| Crystal | Space group | Case | Method | Remark | Formation energy from the elements [eV atom⁻¹] | lab value |
|---|---|---|---|---|---|---|
| In2ZrHf3C2 | P-6m2, hexagonal | - | BEEF-vdW | doubtful: it includes the strain energy of another functional's geometry | -0.72 | - |
| BiBaO3 | P-1, triclinic | - | DFT-r2SCAN | doubtful: it includes the strain energy of another functional's geometry | -2.03 | - |
| Ca4SiGeO8 | Cmmm | - | r²SCAN+rVV10 | doubtful: it includes the strain energy of another functional's geometry | -3.04 | - |
| Ag2B2SSe3 | P1, triclinic | ordered P1 structure with 50% unlike-atom pairs | DFT-r2SCAN | - | -0.18 | - |
| Ga3Zn5La2 | P-4m2, tetragonal | - | r²SCAN+SOC | - | -0.51 | - |
| CoTi4S8 | C2/m, monoclinic | - | DFT-r2SCAN | doubtful | -1.46 | - |
| AlAgMg2Te4 | I-42m, tetragonal | - | vdW-DF-cx | doubtful: it includes the strain energy of another functional's geometry | -0.55 | - |
| K2SiS3 | C2/m | - | DFT-r2SCAN | - | -1.31 | - |
| BiKSe2 | P4/mbm, tetragonal | - | MS1 | - | -0.48 | - |
| K3NaAg2SbBi | Imm2, orthorhombic | - | MS-B86bl | doubtful: it includes the strain energy of another functional's geometry | -0.34 | - |
| InSb | C2/m, monoclinic | - | DFT-HSE06 | doubtful: it includes the strain energy of another functional's geometry | 0.11 | InSb (zincblende, F-43m): formation enthalpy -29.3 kJ/mol, or -0.152 eV/atom (298 K) |
| CaCu2Ga | R-3m | - | PET-OMAD-S (machine-learned potential) | - | -0.26 | - |